Simulation summary

| Crystal | Symmetry | Case | Functional | Remark | Result |
|---|---|---|---|---|---|
| AgCrF5 | Immm | without spin polarization | r2SCAN meta-GGA | - | calculated band-gap energy 0.00 eV |
| Cu4ZnCdGe2S2Se6 | Cm | pressure: 4.5 GPa | DFT (PBEsol) | doubtful: the gap is so narrow that the bands may be crossed or inverted | calculated direct gap Eg,dir 0.084 eV |
| KV2S2O | P4/mmm | - | r2SCAN+D3(BJ)-ATM | - | net spin moment 0.00 μB per atom |
| Sc2ZrPd | P4/mmm | (001) biaxial strain, ε = +0.5% | optB86b-vdW | - | calculated band-gap energy 0.00 eV |
| AgSnSb | P3m1 | (0001) biaxial strain, ε = +1% | HSE06 hybrid DFT | - | DOS within ~0.2 eV of EF 0.376 states/eV per atom; mean magnitude of the group velocity on the Fermi surface 9.012 10⁵ m/s |
| Ce2O2Cl5 | Cmmm | (010) biaxial strain, ε = -2.25% | SevenNet-l3i5 (machine-learned potential) | - | strain energy Es 9.667 meV/atom; mean in-plane normal stress in the tension-positive convention -2.289 GPa |
| Fe5Co3Ni6 | Cm | - | EAM (force field) | - | G_VRH 52.68 GPa; VRH Young's modulus 141.2 GPa; Poisson's ratio from the Hill-averaged bulk and shear moduli 0.340; polycrystalline P-wave velocity 5.040 km/s; polycrystalline shear wave velocity 2.483 km/s; elastic-constant Debye temperature TD 370.8 K |
| Mo3Co2Cu3 | R32 | - | r2SCAN meta-GGA | doubtful: a missing or small moment may come from starting with too little spin, or none | atomic volume 13.0 Å^3/atom |
| carbon diselenide | Pnma | pressure: 2 GPa | HSE06+D3 | - | calculated band-gap energy 2.45 eV |
| CoFe3N4 | Pmm2 | - | DFT (PBEsol) | - | atomic volume 9.2 Å^3/atom |
| C4H10N4O2 | P-1 | pressure: 4 GPa | rVV10 | doubtful: the cell isn't fully relaxed | directionally averaged hole effective mass (harmonic mean) 5.739 mₑ |
| Sc2RePt3Si4 | P-4m2 | - | MS0 | - | atomic volume 16.2 Å^3/atom |